DFT results

According to r²SCAN, YMgSn2 (I-42m) (element: Sn) has a range of ¹¹⁹Sn Mössbauer isomer shifts across sites of 0.34 mm/s and a ¹¹⁹Sn Mössbauer quadrupole splitting ΔEQ of 2.22 mm/s.